Simulation summary

We ran DFT-PBEsol on W substituting for Al at the Σ5 (310)[001] symmetric tilt grain boundary in L12 Al3Sc (one solute atom per 1.06 nm²) (remark: not checked against measurements) and found that its segregation energy from a substitutional site in bulk Al3Sc (negative if bound) (most stable site) is -1.41 eV.